First-principles data

Compound & Space group & Functional & Formation energy [eV/atom] \\
\hline
triclinic Br2 Cl1 Ga2 & P$\bar{1}$ & r²SCAN+rVV10 & -0.87 \\
YPt7Sb2P2 & I4/mmm & DFT (r2SCAN) & -0.74 \\